Simulation summary

harmonic transition-state theory on RPBE//rev-vdW-DF2 predicts that CH₂N* → HCN* + H* on Si/Ti-terminated Ti₅Si₃(0001) (remark: the program warned about an electronic state) has a log10 of the forward rate constant in s⁻¹ at 200 °C of 7.6, a log10 of the forward rate constant in s⁻¹ at 300 °C of 8.5, a log10 of the forward rate constant in s⁻¹ at 400 °C of 9.2 and a base-10 logarithm of the per-site reverse rate constant in s⁻¹ at 300 °C and unit coverages of -4.4.
r²SCAN+rVV10 on rescaled r²SCAN geometries predicts that interstitial Ar in Ni3Si (space group Pm-3m) (Ar takes a site of Si and pushes that atom out, under 1 bar of Ar, if no compound forms) (remark: not checked against measurements; the lowest interstitial has a host atom off its site, which may take a high barrier to reach; in the undisturbed crystal it would dissolve less, bind to vacancies more strongly and perhaps move faster; the small cell strains the interstitial, raising its energy) has a log₁₀ ceq (dissolved Ar atoms per host atom, T = 100 °C) of -166.1, a log₁₀ ceq (dissolved Ar atoms per host atom, T = 400 °C) of -94.5 and a log₁₀ ceq (dissolved Ar atoms per host atom, T = 800 °C) of -61.3.
r²SCAN on HSE06 geometries predicts that the Tiᵢ defect in zinc-blende gallium monoarsenide (charge +1, spin 3/2, about Td symmetry, nucleus: Ga with 4 As at 2.45 to 2.46 Å, 6.21 Å from the atom with the most spin, mean of 12 alike) has a net unpaired spin inside the atomic Voronoi polyhedron of 0.002 electrons.
rev-vdW-DF2 predicts that an ordered monolayer of the carboxylic acid C12H24O3 (R-COOH → RCOO* + ½ H2, R = 11-hydroxyundecyl) on bare Rh(111) (4.02 molecules per nm², 1 per cell) (remark: not checked against measurements) has a monolayer formation energy per molecule from the uncoated substrate and the vapor (negative values favorable) of -1.79 eV, a ΔE_rxn per unit area (vs uncoated surface + gas, negative if exothermic) of -7.2 eV/nm² and a work function of the bare surface of 5.47 eV.
HSE06 predicts that an O vacancy with extra NH, near the a-HfO₂/a-In₂O₃ interface (2.0 Å into the amorphous HfO2 from interface 1) (remark: one site in one model; a metastable level; the passivant doesn't stay bonded at the defect; a nearby site is lower; a lower state of another sort isn't counted; includes a wider rearrangement of the stack; this method missed its lab check) has an Et − Ev (+5/+4), a-In₂O₃ of 0.95 eV.
transition-state theory on PBEsol with r²SCAN+rVV10's prefactor gives an isolated Rh adatom at the B-type step (triangular microfacet) on Al(111) (remark: the same calculation in r2SCAN+rVV10 missed its lab check on barriers; the adatom is metastable, as it's lower once it enters or rearranges the surface; the prefactor is assumed, and may be tenfold off) a rate constant k(25 °C) per path for terrace hops of 1.6e+09 s⁻¹, a rate constant k(100 °C) per path for terrace hops of 7.3e+09 s⁻¹, a rate constant k(250 °C) per path for terrace hops of 4.1e+10 s⁻¹ and a rate constant k(400 °C) per path for terrace hops of 1.1e+11 s⁻¹.
LAK with a full core hole on r²SCAN geometries predicts that an O atom (neighbours Ga at 1.89 Å (which has 4 O), Zn at 2.03 Å (4 O), In at 2.23 Å (5 O), In at 2.39 Å (6 O)) in a-In–Ga–Zn–O with cation ratio In:Ga:Zn = 3:1:1 (defect-free, quenched sample 5, 1 eV broadening, energy scale calibrated to ZnO's measured peak) (remark: not checked against measurements; a learned potential made the glass) has a maximum cross-section σ_max of the 1st of 4 O K-edge absorption peaks of 0.89 Mb, an oxygen K-edge photoabsorption cross section at peak 2 of 4 of 0.90 Mb, a σ_peak (O K-edge XAS, peak 3 of 4) of 0.77 Mb and an O K-edge absorption cross section at the 4th of 4 peaks of 0.55 Mb.
r2SCAN predicts that the O_{N} defect in disilicon dinitride oxide (space group Cmc2₁, no. 36) (net spin 1 μB at charge 0 and 0 μB at charge -1, in a metastable form at charge -1) (remark: one charge is never the lowest (negative U); this method missed its lab check) has a (−1/0) level relative to the valence band maximum of 3.87 eV and a (−1/0) level's depth below the conduction band minimum of 1.76 eV.